Relaxed structures from a DFT study of one He atom in amorphous SiOₓ with x = 1.75 (modelled as Si40O70)

They can include metastable forms, forms that only their symmetry keeps from distorting, and reference structures, such as a clean host or a free molecule. Many lattices were held, and may come from another functional. Learned potentials proposed many of the starting structures, and made any amorphous part.

A cell of the film with one added He (1 He, 70 O and 40 Si atoms), relaxed in r2SCAN+rVV10:
111
Lattice="11.5851 -0.0568 -0.227 -0.0569 11.7447 0.1426 -0.2268 0.1419 12.2614" pbc="T T T"
Si 4.263 2.939 -0.042
Si 6.392 4.801 0.018
O 3.62 4.37 0.392
Si 9.378 4.512 0.359
O 2.715 6.899 0.445
Si 2.46 8.49 0.379
O 10.239 5.847 0.641
O 7.338 7.958 0.57
Si 2.379 5.34 0.691
O 5.019 11.339 0.739
O 10.823 8.402 0.76
O 3.889 1.836 1.093
He 0.374 1.373 1.225
O 6.082 5.211 1.553
Si 10.464 7.11 1.64
O 9.03 3.778 1.75
Si 4.358 0.448 1.782
O 2.018 9.029 1.843
O 1.953 5.112 2.221
Si 7.578 7.833 2.168
O 9.124 7.421 2.481
O 3.042 11.352 2.531
Si 6.317 6.083 2.9
O 0.048 6.794 2.923
O 7.228 9.253 2.878
O 5.316 0.797 3.041
Si 2.757 9.835 3.023
Si 9.819 3.56 3.143
O 11.34 4.126 3.052
Si 0.808 5.407 3.305
O 4.186 9.084 3.281
O 9.941 1.956 3.382
O 4.853 6.492 3.53
O 7.17 5.339 4.059
Si 4.56 7.877 4.32
O 1.908 9.733 4.408
Si 6.999 9.428 4.473
Si 5.738 0.524 4.581
Si 8.457 4.557 4.73
O 9.619 11.395 4.748
Si 10.151 1.177 4.78
O 1.475 5.528 4.766
O 6.573 10.935 4.771
O 5.934 8.348 5.039
O 6.621 1.756 5.128
O 8.38 9.13 5.245
O 0.12 1.259 5.422
O 3.363 7.77 5.392
O 4.463 0.26 5.539
Si 7.768 2.658 5.836
Si 2.3 8.94 5.792
O 9.219 1.887 5.915
Si 9.244 10.325 5.893
O 1.776 3.226 6.056
Si 1.336 4.782 6.195
O 11.347 4.748 6.399
Si 9.867 5.452 6.448
Si 1.14 1.815 6.535
O 10.184 7.051 6.466
O 1.052 8.216 6.507
O 10.593 9.697 6.476
O 2.297 0.753 6.843
O 3.022 9.995 6.791
Si 11.16 8.263 6.929
O 8.381 11.061 7.045
Si 3.535 11.531 6.982
O 7.292 3.032 7.343
O 2.336 5.489 7.252
O 9.11 4.957 7.817
O 0.29 2.036 7.885
O 6.409 0.075 8.439
Si 7.603 10.811 8.423
Si 7.929 4.027 8.457
O 11.197 8.277 8.539
O 7.024 9.283 8.46
Si 3.033 5.507 8.713
O 4.433 6.333 8.747
Si 4.829 0.14 8.844
O 6.736 4.963 9.01
O 3.377 3.995 9.179
O 4.502 1.672 9.274
Si 0.502 2.469 9.41
O 0.416 4.077 9.523
O 8.761 7.606 9.539
O 8.532 3.07 9.605
Si 5.847 6.208 9.572
Si 7.213 8.152 9.646
O 8.678 11.042 9.607
O 1.955 6.161 9.748
Si 10.353 7.743 9.823
O 10.876 1.796 10.03
O 1.93 1.935 9.961
Si 3.418 2.611 10.026
O 10.905 6.241 10.106
O 4.513 10.976 10.324
Si 0.655 5.412 10.392
Si 9.535 2.416 10.679
O 5.468 5.883 11.143
Si 9.007 11.293 11.177
O 8.892 1.115 11.405
O 10.485 10.677 11.472
O 1.037 9.07 11.642
Si 11.003 9.13 11.558
O 9.949 3.599 11.701
Si 6.848 9.263 11.711
Si 4.785 10.35 11.818
O 7.745 5.044 11.94
O 0.966 5.053 11.936
O 7.927 10.46 12.039
O 5.643 3.404 12.141
O 3.592 9.307 12.129

A cell of the film with one added He (1 He, 70 O and 40 Si atoms), relaxed in r2SCAN+rVV10:
111
Lattice="11.5851 -0.0568 -0.227 -0.0569 11.7447 0.1426 -0.2268 0.1419 12.2614" pbc="T T T"
Si 4.263 2.944 -0.042
Si 6.394 4.804 0.018
O 3.619 4.375 0.389
Si 9.379 4.513 0.359
O 2.718 6.904 0.447
Si 2.461 8.494 0.381
O 10.24 5.849 0.641
O 7.34 7.962 0.57
Si 2.38 5.346 0.69
O 5.018 11.348 0.74
O 10.825 8.403 0.757
O 3.885 1.844 1.094
O 6.084 5.216 1.554
Si 10.465 7.113 1.639
O 9.029 3.779 1.749
Si 4.354 0.455 1.782
O 2.015 9.032 1.845
He 11.375 11.264 2.119
O 1.953 5.116 2.221
Si 7.579 7.839 2.168
O 9.123 7.421 2.479
O 3.035 11.36 2.527
Si 6.317 6.09 2.899
O 0.049 6.798 2.923
O 7.23 9.259 2.877
O 5.31 0.802 3.043
O 11.338 4.132 3.05
Si 2.752 9.844 3.022
Si 9.819 3.565 3.142
Si 0.809 5.411 3.305
O 4.183 9.096 3.28
O 9.944 1.961 3.385
O 4.852 6.501 3.525
O 7.168 5.345 4.06
Si 4.557 7.885 4.316
O 1.904 9.743 4.409
Si 6.996 9.435 4.472
Si 5.736 0.531 4.582
Si 8.456 4.562 4.729
Si 10.149 1.182 4.782
O 1.476 5.528 4.766
O 6.571 10.942 4.769
O 9.612 11.403 4.751
O 5.93 8.357 5.037
O 6.621 1.763 5.127
O 8.376 9.135 5.245
O 0.119 1.258 5.426
O 3.359 7.776 5.386
O 4.463 0.268 5.543
Si 7.767 2.664 5.836
Si 2.299 8.946 5.791
O 9.22 1.895 5.917
Si 9.24 10.33 5.893
O 1.773 3.226 6.057
Si 1.336 4.783 6.194
O 11.348 4.752 6.399
Si 9.868 5.456 6.446
Si 1.139 1.815 6.537
O 10.184 7.056 6.463
O 1.051 8.222 6.505
O 10.591 9.702 6.472
O 2.296 0.755 6.848
O 3.024 9.999 6.789
Si 11.158 8.269 6.926
O 8.38 11.065 7.047
Si 3.535 11.535 6.984
O 7.292 3.037 7.343
O 2.339 5.489 7.25
O 9.111 4.962 7.815
O 0.288 2.037 7.888
O 6.409 0.076 8.44
Si 7.603 10.812 8.425
Si 7.933 4.03 8.457
O 11.195 8.283 8.536
O 7.026 9.284 8.461
Si 3.037 5.508 8.711
O 4.437 6.333 8.745
Si 4.829 0.142 8.846
O 6.741 4.965 9.015
O 3.382 3.997 9.179
O 4.508 1.675 9.275
Si 0.507 2.469 9.412
O 0.422 4.078 9.525
O 8.761 7.609 9.542
O 8.541 3.071 9.601
Si 5.85 6.21 9.573
Si 7.214 8.155 9.649
O 8.678 11.044 9.608
O 1.958 6.163 9.745
Si 10.355 7.746 9.821
O 10.884 1.797 10.037
O 1.936 1.934 9.956
Si 3.423 2.614 10.025
O 10.908 6.244 10.099
O 4.513 10.98 10.327
Si 0.658 5.416 10.389
Si 9.541 2.417 10.68
O 5.469 5.885 11.143
Si 9.009 11.295 11.178
O 8.895 1.118 11.406
O 10.487 10.678 11.468
O 1.04 9.073 11.64
Si 11.005 9.131 11.555
O 9.953 3.602 11.702
Si 6.848 9.269 11.713
Si 4.785 10.356 11.821
O 7.747 5.044 11.939
O 0.966 5.062 11.935
O 7.929 10.464 12.041
O 5.643 3.407 12.144
O 3.593 9.314 12.136

A cell of the film with one added He (1 He, 70 O and 40 Si atoms), relaxed in r2SCAN+rVV10:
111
Lattice="11.5851 -0.0568 -0.227 -0.0569 11.7447 0.1426 -0.2268 0.1419 12.2614" pbc="T T T"
Si 4.261 2.934 -0.044
Si 6.387 4.802 0.013
O 3.613 4.362 0.394
Si 9.373 4.515 0.358
O 2.714 6.894 0.431
Si 2.457 8.484 0.37
O 10.237 5.849 0.639
O 7.326 7.96 0.572
Si 2.374 5.336 0.685
O 5.019 11.334 0.732
O 10.817 8.404 0.759
O 3.894 1.831 1.093
O 6.073 5.21 1.549
Si 10.457 7.112 1.64
O 9.024 3.782 1.749
Si 4.359 0.439 1.778
O 2.021 9.017 1.839
O 1.944 5.12 2.216
Si 7.568 7.832 2.169
O 9.114 7.417 2.477
O 3.04 11.344 2.523
Si 6.308 6.079 2.897
O 0.038 6.796 2.926
O 7.221 9.25 2.885
O 5.319 0.779 3.037
O 11.334 4.127 3.049
Si 2.756 9.827 3.018
Si 9.814 3.559 3.141
Si 0.801 5.409 3.304
O 4.185 9.078 3.282
O 9.938 1.953 3.378
O 4.844 6.485 3.53
He 4.039 3.485 3.843
O 7.161 5.33 4.054
Si 4.554 7.869 4.321
O 1.903 9.727 4.401
Si 6.99 9.421 4.481
Si 5.728 0.516 4.582
Si 8.447 4.55 4.727
O 9.609 11.393 4.747
Si 10.142 1.175 4.776
O 1.471 5.523 4.764
O 6.558 10.925 4.787
O 5.927 8.337 5.043
O 6.61 1.748 5.131
O 8.372 9.126 5.251
O 0.111 1.255 5.421
O 3.355 7.765 5.391
O 4.444 0.262 5.532
Si 7.757 2.653 5.836
Si 2.291 8.935 5.787
O 9.21 1.885 5.911
Si 9.238 10.323 5.893
O 1.766 3.221 6.058
Si 1.328 4.778 6.193
O 11.338 4.746 6.393
Si 9.858 5.449 6.445
Si 1.128 1.811 6.535
O 10.174 7.048 6.463
O 1.042 8.21 6.499
O 10.589 9.695 6.472
O 2.283 0.748 6.847
O 3.01 9.992 6.786
Si 11.152 8.259 6.925
O 8.381 11.061 7.047
Si 3.523 11.528 6.977
O 7.286 3.027 7.343
O 2.328 5.485 7.251
O 9.103 4.954 7.815
O 0.276 2.033 7.884
O 6.401 0.077 8.426
Si 7.596 10.813 8.421
Si 7.921 4.025 8.456
O 11.192 8.272 8.535
O 7.018 9.285 8.461
Si 3.026 5.507 8.711
O 4.426 6.335 8.743
Si 4.821 0.141 8.836
O 6.728 4.963 9.005
O 3.373 3.998 9.184
O 4.492 1.672 9.264
Si 0.493 2.469 9.409
O 0.408 4.078 9.518
O 8.755 7.605 9.534
O 8.523 3.07 9.608
Si 5.84 6.209 9.568
Si 7.208 8.152 9.644
O 8.665 11.048 9.609
O 1.947 6.162 9.745
Si 10.347 7.742 9.82
O 10.869 1.798 10.032
O 1.922 1.937 9.957
Si 3.412 2.61 10.023
O 10.899 6.241 10.108
O 4.51 10.977 10.317
Si 0.648 5.411 10.388
Si 9.528 2.416 10.681
O 5.462 5.884 11.139
Si 8.999 11.294 11.179
O 8.886 1.116 11.41
O 10.479 10.677 11.468
O 1.03 9.067 11.639
Si 10.996 9.129 11.555
O 9.944 3.601 11.702
Si 6.843 9.262 11.709
Si 4.781 10.347 11.808
O 0.963 5.047 11.93
O 7.741 5.049 11.939
O 7.922 10.457 12.041
O 5.64 3.405 12.134
O 3.586 9.306 12.118

A cell of the film with one added He (1 He, 70 O and 40 Si atoms), relaxed in r2SCAN+rVV10:
111
Lattice="11.5851 -0.0568 -0.227 -0.0569 11.7447 0.1426 -0.2268 0.1419 12.2614" pbc="T T T"
Si 4.257 2.942 -0.047
Si 6.39 4.798 0.017
O 3.616 4.373 0.386
Si 9.378 4.509 0.357
O 2.722 6.906 0.442
Si 2.457 8.494 0.378
O 10.241 5.844 0.634
O 7.337 7.953 0.559
Si 2.38 5.348 0.689
O 10.817 8.403 0.752
O 5.024 11.347 0.75
O 3.875 1.839 1.086
O 6.076 5.208 1.553
Si 10.462 7.109 1.632
O 9.032 3.776 1.749
Si 4.347 0.456 1.784
O 2.006 9.03 1.842
He 7.949 0.459 1.9
O 1.959 5.123 2.223
Si 7.575 7.828 2.158
O 9.118 7.409 2.47
O 3.03 11.354 2.524
Si 6.312 6.083 2.897
O 0.048 6.801 2.915
O 7.226 9.25 2.863
O 5.29 0.817 3.05
O 11.342 4.136 3.046
Si 2.748 9.838 3.019
Si 9.824 3.567 3.142
Si 0.81 5.417 3.303
O 4.177 9.085 3.273
O 9.955 1.965 3.387
O 4.85 6.495 3.529
O 7.167 5.34 4.058
Si 4.555 7.882 4.315
O 1.903 9.739 4.406
Si 6.996 9.434 4.457
Si 5.734 0.53 4.58
Si 8.456 4.561 4.726
O 6.571 10.943 4.743
O 9.616 11.405 4.748
Si 10.156 1.184 4.783
O 1.472 5.538 4.766
O 5.929 8.359 5.03
O 6.625 1.757 5.127
O 8.376 9.138 5.231
O 0.126 1.256 5.427
O 3.36 7.778 5.39
O 4.471 0.258 5.551
Si 7.77 2.661 5.834
Si 2.295 8.946 5.791
O 9.224 1.895 5.917
Si 9.236 10.331 5.886
O 1.772 3.233 6.052
Si 1.332 4.789 6.193
O 11.344 4.754 6.398
Si 9.863 5.457 6.445
Si 1.143 1.821 6.536
O 10.178 7.057 6.459
O 1.045 8.222 6.502
O 10.583 9.703 6.475
O 2.304 0.765 6.849
O 3.013 10.001 6.792
Si 11.152 8.269 6.924
O 8.367 11.065 7.035
Si 3.535 11.533 6.989
O 7.292 3.036 7.339
O 2.332 5.495 7.251
O 9.106 4.964 7.814
O 0.29 2.044 7.884
O 6.409 0.076 8.444
Si 7.599 10.81 8.419
Si 7.927 4.03 8.454
O 11.19 8.279 8.534
O 7.02 9.283 8.454
Si 3.029 5.51 8.713
O 4.43 6.335 8.748
Si 4.829 0.144 8.85
O 6.733 4.963 9.009
O 3.372 3.998 9.175
O 4.503 1.678 9.27
Si 0.502 2.471 9.411
O 0.414 4.078 9.53
O 8.754 7.608 9.54
O 8.533 3.072 9.6
Si 5.844 6.208 9.571
Si 7.207 8.154 9.643
O 8.682 11.037 9.597
O 1.952 6.164 9.749
Si 10.348 7.745 9.819
O 10.876 1.794 10.028
O 1.93 1.935 9.957
Si 3.417 2.614 10.022
O 10.901 6.244 10.102
O 4.514 10.988 10.335
Si 0.651 5.417 10.393
Si 9.534 2.414 10.674
O 5.467 5.882 11.142
Si 9.008 11.29 11.168
O 8.887 1.112 11.395
O 10.488 10.679 11.465
O 1.036 9.068 11.636
Si 11.001 9.131 11.552
O 9.948 3.595 11.7
Si 6.844 9.264 11.707
Si 4.785 10.359 11.827
O 7.744 5.039 11.941
O 0.962 5.065 11.939
O 7.931 10.454 12.03
O 5.639 3.402 12.14
O 3.588 9.321 12.138

A cell of the film with one added He (1 He, 70 O and 40 Si atoms), relaxed in r2SCAN+rVV10:
111
Lattice="11.5851 -0.0568 -0.227 -0.0569 11.7447 0.1426 -0.2268 0.1419 12.2614" pbc="T T T"
Si 6.407 4.798 0.008
Si 9.393 4.509 0.349
O 3.632 4.366 0.38
O 2.733 6.897 0.433
Si 2.476 8.487 0.366
O 10.255 5.845 0.628
O 7.351 7.953 0.557
Si 2.395 5.339 0.682
O 10.839 8.4 0.745
O 5.034 11.339 0.728
O 3.903 1.836 1.085
O 6.094 5.209 1.543
Si 10.48 7.109 1.626
O 9.045 3.779 1.742
Si 4.371 0.446 1.771
O 2.032 9.025 1.831
O 1.973 5.114 2.215
Si 7.594 7.831 2.154
O 9.14 7.419 2.466
O 3.052 11.351 2.517
Si 6.333 6.082 2.888
O 0.064 6.795 2.908
O 7.241 9.25 2.864
O 5.329 0.792 3.031
O 11.356 4.127 3.04
Si 2.769 9.834 3.01
Si 9.837 3.559 3.133
Si 0.824 5.409 3.296
O 4.2 9.086 3.269
O 9.962 1.955 3.371
O 4.87 6.495 3.518
He 4.208 3.535 3.847
O 7.184 5.335 4.048
Si 4.574 7.879 4.308
O 1.919 9.732 4.395
Si 7.014 9.428 4.458
Si 5.753 0.521 4.57
Si 8.471 4.552 4.719
O 9.635 11.394 4.738
Si 10.167 1.175 4.769
O 1.484 5.531 4.759
O 6.594 10.937 4.755
O 5.947 8.353 5.028
O 6.633 1.755 5.118
O 8.396 9.128 5.229
O 0.136 1.256 5.414
O 3.376 7.77 5.379
O 4.481 0.251 5.529
Si 7.781 2.654 5.827
Si 2.311 8.938 5.779
O 9.234 1.885 5.903
Si 9.257 10.322 5.881
O 1.786 3.226 6.045
Si 1.346 4.782 6.187
O 11.359 4.746 6.393
Si 9.878 5.449 6.438
Si 1.155 1.814 6.525
O 10.195 7.049 6.452
O 1.063 8.212 6.492
O 10.605 9.695 6.468
O 2.316 0.757 6.832
O 3.029 9.994 6.779
Si 11.172 8.259 6.917
O 8.393 11.057 7.032
Si 3.549 11.528 6.971
O 2.35 5.486 7.243
O 7.309 3.027 7.334
O 9.121 4.957 7.807
O 0.305 2.034 7.876
O 6.423 0.071 8.426
Si 7.942 4.024 8.448
O 7.038 9.28 8.449
Si 7.617 10.807 8.411
O 11.212 8.268 8.526
Si 3.046 5.504 8.705
O 4.446 6.331 8.739
Si 4.843 0.137 8.833
O 6.747 4.958 9
O 3.391 3.993 9.171
O 4.516 1.67 9.259
Si 0.517 2.465 9.402
O 0.431 4.073 9.518
O 8.774 7.603 9.528
O 8.547 3.069 9.597
Si 5.86 6.204 9.562
Si 7.227 8.148 9.635
O 8.693 11.039 9.594
O 1.968 6.158 9.741
Si 10.367 7.739 9.811
O 1.945 1.93 9.949
O 10.89 1.792 10.021
Si 3.433 2.607 10.014
O 10.918 6.237 10.098
O 4.529 10.976 10.314
Si 0.668 5.41 10.385
Si 9.55 2.412 10.67
O 5.483 5.88 11.133
Si 9.023 11.289 11.164
O 8.905 1.111 11.394
Si 11.02 9.127 11.543
O 10.503 10.675 11.456
O 1.054 9.066 11.627
O 9.965 3.594 11.694
Si 6.863 9.26 11.699
Si 4.801 10.349 11.808
O 7.76 5.039 11.931
O 0.979 5.054 11.93
O 7.945 10.453 12.027
O 5.657 3.401 12.131
O 3.608 9.307 12.12
Si 4.05 3.078 12.208

A cell of the film with one added He (1 He, 70 O and 40 Si atoms), relaxed in r2SCAN+rVV10:
111
Lattice="11.5851 -0.0568 -0.227 -0.0569 11.7447 0.1426 -0.2268 0.1419 12.2614" pbc="T T T"
Si 4.262 2.941 -0.038
Si 6.386 4.817 0.011
Si 9.382 4.534 0.349
O 3.613 4.368 0.396
O 2.698 6.894 0.427
Si 2.452 8.486 0.377
O 10.245 5.868 0.627
O 7.333 7.972 0.576
Si 2.369 5.336 0.686
O 5.004 11.336 0.74
O 10.818 8.421 0.769
O 3.901 1.842 1.106
O 6.068 5.231 1.544
Si 10.462 7.122 1.64
O 9.052 3.799 1.741
Si 4.341 0.438 1.785
O 2.02 9.005 1.852
O 1.943 5.119 2.218
Si 7.573 7.842 2.173
He 6.805 2.757 2.508
O 9.116 7.415 2.479
O 3.01 11.348 2.514
Si 6.304 6.093 2.896
O 0.042 6.801 2.926
O 7.23 9.26 2.892
Si 2.745 9.833 3.024
O 5.289 0.753 3.057
Si 9.818 3.57 3.142
O 11.34 4.133 3.069
Si 0.806 5.416 3.309
O 4.183 9.102 3.295
O 9.933 1.963 3.378
O 4.839 6.502 3.524
O 7.155 5.34 4.051
Si 4.552 7.883 4.323
O 1.893 9.733 4.409
Si 6.994 9.425 4.488
Si 5.719 0.51 4.597
Si 8.441 4.558 4.724
Si 10.137 1.184 4.777
O 1.48 5.534 4.767
O 6.56 10.926 4.802
O 9.605 11.401 4.751
O 5.931 8.338 5.044
O 6.6 1.749 5.134
O 8.375 9.132 5.261
O 0.106 1.265 5.421
O 3.354 7.774 5.394
O 4.442 0.256 5.553
Si 7.747 2.659 5.831
Si 2.285 8.938 5.794
O 9.203 1.895 5.909
Si 9.239 10.332 5.9
O 1.764 3.227 6.059
Si 1.328 4.786 6.194
O 11.337 4.755 6.388
Si 9.854 5.455 6.444
Si 1.124 1.818 6.536
O 10.168 7.056 6.47
O 1.038 8.208 6.504
O 10.591 9.703 6.475
O 2.998 9.993 6.799
O 2.276 0.752 6.851
Si 11.148 8.265 6.93
Si 3.512 11.528 6.992
O 8.383 11.072 7.054
O 7.277 3.038 7.338
O 2.327 5.487 7.256
O 9.102 4.956 7.814
O 0.271 2.041 7.884
O 6.392 0.078 8.429
Si 7.594 10.823 8.426
Si 7.916 4.03 8.452
O 11.188 8.282 8.54
O 7.024 9.292 8.464
Si 3.027 5.512 8.716
O 4.425 6.342 8.742
Si 4.814 0.141 8.846
O 6.727 4.972 9.005
O 3.377 4.004 9.191
O 4.489 1.674 9.274
Si 0.49 2.477 9.408
O 0.404 4.087 9.512
O 8.756 7.611 9.546
O 8.514 3.07 9.602
Si 5.84 6.219 9.565
Si 7.209 8.161 9.649
O 8.66 11.066 9.616
O 1.948 6.167 9.749
Si 10.349 7.751 9.829
O 10.864 1.806 10.03
O 1.918 1.946 9.958
Si 3.409 2.615 10.03
O 10.903 6.251 10.113
O 4.504 10.977 10.326
Si 0.648 5.415 10.39
Si 9.524 2.427 10.677
O 5.461 5.897 11.137
Si 8.995 11.309 11.185
O 8.886 1.132 11.418
O 10.473 10.689 11.473
O 1.03 9.087 11.648
Si 10.995 9.144 11.563
O 9.944 3.621 11.684
Si 6.842 9.273 11.714
Si 4.775 10.348 11.818
O 0.961 5.039 11.93
O 7.742 5.064 11.943
O 7.915 10.474 12.046
O 5.64 3.419 12.132
O 3.586 9.301 12.129

A cell of the film with one added He (1 He, 70 O and 40 Si atoms), relaxed in r2SCAN+rVV10:
111
Lattice="11.761 0.0238 -0.1017 0.0239 11.9247 -0.0263 -0.1014 -0.0263 11.8076" pbc="T T T"
Si 3.413 4.846 0.153
Si 7.548 3.264 0.284
Si 5.561 5.663 0.467
O 6.415 4.312 0.711
Si 1.793 10.816 0.718
O 10.607 0.644 0.804
Si 0.468 0.855 0.939
Si 9.679 11.261 1.008
O 9.846 7.325 1.053
O 11.032 3.833 1.168
O 1.471 7.41 1.446
O 7.923 2.31 1.52
O 2.672 5.088 1.585
O 5.673 6.547 1.822
O 10.599 10.194 1.792
O 8.348 11.653 1.831
Si 1.579 6.03 2.333
O 0.87 1.478 2.368
Si 11.44 4.702 2.509
Si 7.898 1.104 2.591
Si 9.595 7.125 2.652
Si 2.267 10.134 2.902
O 10.223 5.668 3.036
O 8.015 7.123 2.963
O 3.513 9.098 3.128
O 6.391 0.984 3.181
Si 6.483 6.681 3.209
Si 10.994 9.783 3.31
O 10.282 8.333 3.525
O 0.845 9.579 3.527
O 2.649 11.479 3.707
O 8.994 1.317 3.773
Si 0.428 1.984 3.84
O 0.022 3.568 3.762
O 2.075 6.447 3.82
O 6.474 5.239 3.96
O 5.715 7.829 4.054
O 10.515 11.029 4.267
Si 4.441 8.751 4.419
Si 10.346 0.749 4.498
Si 5.891 1.272 4.699
O 1.768 1.801 4.755
Si 2.767 0.542 4.988
O 4.291 1.124 4.952
O 6.392 2.773 5.046
O 4.928 10.128 5.106
Si 5.96 4.321 5.179
O 4.336 4.347 5.27
Si 2.385 6.785 5.375
O 3.495 7.974 5.477
O 6.617 0.136 5.623
He 9.321 6.286 5.914
O 10.216 1.129 6.081
O 1.03 7.27 6.135
Si 5.758 10.873 6.271
O 2.321 11.654 6.297
Si 3.338 4.976 6.407
O 6.575 4.951 6.55
O 2.148 4.017 6.898
O 6.579 9.748 7.059
O 0.782 2.006 7.278
O 4.811 11.608 7.349
Si 11.181 1.197 7.389
O 1.489 9.442 7.524
Si 0.891 7.949 7.596
Si 1.544 11.046 7.597
O 0.011 11.58 7.651
O 3.48 1.925 7.826
O 4.249 5.12 7.761
Si 2.068 2.752 7.877
O 11.097 7.94 7.922
Si 5.851 5.267 7.96
O 8.499 8.512 8.142
Si 4.731 0.989 8.305
O 6.104 1.826 8.274
O 6.045 6.775 8.467
Si 7.262 9.501 8.49
O 8.537 2.707 8.665
O 1.742 7.08 8.671
Si 9.941 8.526 8.864
O 2.254 11.45 9.002
O 6.415 4.274 9.102
O 7.841 10.905 9.082
Si 9.941 2.06 9.184
Si 7.017 2.774 9.212
O 10.312 10.063 9.252
O 1.762 3.072 9.432
O 6.278 8.95 9.661
O 4.547 0.444 9.822
Si 5.545 7.519 9.822
O 3.941 7.748 9.936
Si 9.221 11.063 9.916
O 9.634 0.672 9.969
Si 2.446 7.116 10.138
O 9.707 7.697 10.228
Si 3.018 0.185 10.301
O 10.597 3.091 10.263
O 2.586 5.598 10.722
Si 2.159 2.267 10.796
O 6.986 2.368 10.79
O 10.855 5.562 11.104
O 6.008 6.615 11.086
O 9.064 10.585 11.446
Si 10.304 4.101 11.497
Si 10.573 7.126 11.463
O 0.809 1.938 11.643
O 3.178 3.225 11.637
O 3.002 11.142 11.581
O 8.705 4.152 11.677
Si 0.946 7.962 11.756
O 0.882 9.591 11.769

A cell of the film with one added He (1 He, 70 O and 40 Si atoms), relaxed in r2SCAN+rVV10:
111
Lattice="11.761 0.0238 -0.1017 0.0239 11.9247 -0.0263 -0.1014 -0.0263 11.8076" pbc="T T T"
Si 3.42 4.844 0.153
Si 7.555 3.261 0.283
Si 5.568 5.661 0.469
O 6.421 4.308 0.709
Si 1.802 10.816 0.719
O 10.614 0.645 0.804
Si 0.476 0.856 0.939
He 5.718 9.582 0.876
Si 9.688 11.261 1.009
O 9.855 7.325 1.054
O 11.037 3.832 1.172
O 1.481 7.408 1.447
O 7.932 2.308 1.52
O 2.677 5.084 1.584
O 5.681 6.538 1.827
O 10.609 10.195 1.792
O 8.357 11.652 1.833
Si 1.587 6.028 2.334
O 0.879 1.479 2.369
Si 11.447 4.702 2.512
Si 7.908 1.103 2.592
Si 9.604 7.126 2.653
Si 2.278 10.133 2.902
O 10.231 5.67 3.038
O 8.023 7.126 2.962
O 3.522 9.097 3.129
O 6.402 0.985 3.185
Si 6.494 6.678 3.212
Si 11.004 9.784 3.31
O 10.292 8.334 3.525
O 0.855 9.58 3.528
O 2.662 11.479 3.705
O 9.005 1.318 3.773
Si 0.438 1.985 3.841
O 0.031 3.568 3.765
O 2.087 6.444 3.82
O 6.492 5.238 3.965
O 5.724 7.825 4.057
O 10.525 11.03 4.268
Si 4.451 8.749 4.42
Si 10.356 0.75 4.499
Si 5.902 1.272 4.703
O 1.779 1.801 4.754
Si 2.778 0.542 4.988
O 4.302 1.122 4.955
O 6.404 2.771 5.054
O 4.94 10.127 5.106
Si 5.975 4.321 5.184
O 4.351 4.349 5.272
Si 2.396 6.784 5.375
O 3.503 7.975 5.478
O 6.628 0.135 5.625
O 10.224 1.129 6.081
O 1.04 7.267 6.135
Si 5.768 10.872 6.272
O 2.328 11.653 6.295
Si 3.351 4.976 6.409
O 6.589 4.952 6.555
O 2.159 4.018 6.897
O 6.588 9.748 7.061
O 0.79 2.008 7.273
O 4.82 11.606 7.348
Si 11.19 1.198 7.389
O 1.494 9.441 7.521
Si 0.9 7.947 7.596
Si 1.552 11.045 7.596
O 0.021 11.581 7.654
O 3.487 1.923 7.824
O 4.261 5.118 7.764
Si 2.077 2.752 7.874
O 11.106 7.935 7.922
Si 5.863 5.265 7.965
O 8.509 8.51 8.144
Si 4.739 0.988 8.305
O 6.111 1.826 8.273
O 6.055 6.773 8.474
Si 7.272 9.5 8.492
O 8.545 2.7 8.667
O 1.753 7.081 8.671
Si 9.951 8.522 8.865
O 2.264 11.446 9.001
O 6.427 4.272 9.105
O 7.854 10.903 9.083
Si 9.951 2.058 9.185
Si 7.026 2.77 9.213
O 10.324 10.057 9.254
O 1.769 3.07 9.43
O 6.288 8.951 9.663
O 4.555 0.444 9.822
Si 5.554 7.52 9.827
O 3.95 7.749 9.939
Si 9.234 11.06 9.917
O 9.652 0.667 9.969
Si 2.455 7.117 10.139
O 9.715 7.691 10.228
Si 3.026 0.183 10.3
O 10.605 3.089 10.265
O 2.594 5.598 10.722
Si 2.166 2.265 10.794
O 6.994 2.363 10.79
O 10.864 5.56 11.107
O 6.016 6.618 11.092
O 9.073 10.584 11.447
Si 10.311 4.1 11.499
Si 10.582 7.124 11.464
O 0.817 1.938 11.643
O 3.186 3.224 11.634
O 3.009 11.141 11.581
O 8.711 4.15 11.677
Si 0.955 7.961 11.757
O 0.89 9.589 11.771
